Calculated properties

r2SCAN meta-GGA predicts that InHfAu2 in P4/mmm, no. 123 has a states at Fermi level with spin-orbit coupling of 0.45 per eV per atom.

r2SCAN meta-GGA gives IrRuZrY in F-43m, no. 216 a states at Fermi level with spin-orbit coupling of 0.31 per eV per atom and a cohesive energy with spin-orbit coupling of 6.25 eV/atom.

r2SCAN+rVV10 gives Ir3La8PTe4 in R-3m, no. 166 a states at Fermi level with spin-orbit coupling of 0.64 per eV per atom.

r2SCAN meta-GGA predicts that Au3Nb13 in Pmmm, no. 47 has a states at Fermi level with spin-orbit coupling of 1.03 per eV per atom.